When GaSr$_{2}$GeN (P2$_{1}$/m) is calculated with DFT (r2SCAN), the square root of the a-axis mean-square displacement of Sr at 298 K is 0.094 Å, the b-axis RMS displacement of Sr at 298 K is 0.096 Å, the root-mean-square displacement of strontium along the c axis at 298 K is 0.093 Å, the square root of the a-axis mean-square displacement of Ga at 298 K is 0.083 Å, the b-axis RMS displacement of Ga at 298 K is 0.086 Å and the root-mean-square displacement of gallium along the c axis at 298 K is 0.101 Å.